Calculated properties

When a Cl atom (in Cl4H2NSi2; bonded to Si; Cl-Si 2.05 Å) of the adsorbed product of the step O-Si(SiCl3)Cl2* + NH3 → O-Si(SiCl3)Cl(NH2)* + HCl (earlier: Si2Cl6 binds at O-H and loses Cl as HCl; SiCl3 = trichlorosilyl) on hydroxylated α-cristobalite SiO$_{2}$(101) (single silanols, 4.9 OH/nm²) (θ = 0.61 nm⁻²) is calculated with r²SCAN ΔSCF on r²SCAN+rVV10 geometries (remark: its lab check passed, but had no case like this; the product may have lower forms), the core-level Cl 2p3/2 binding energy (from the vacuum level of the adsorbate-free surface, calibrated to one measured line) is 205.72 eV.

When a Cl atom (bonded to Zr, and to 2 Hf of the surface) of intact adsorbed ZrCl4 on bare ($\bar{1}$11) surface of monoclinic HfO$_{2}$ (θ = 0.76 nm⁻²) is calculated with r²SCAN ΔSCF on r²SCAN+rVV10 geometries (remark: its lab check passed, but had no case like this; partly dissociated, with a bond stretched by over 18%), the core-level Cl 2p3/2 binding energy (from the vacuum level of the adsorbate-free surface, calibrated to one measured line) is 203.76 eV.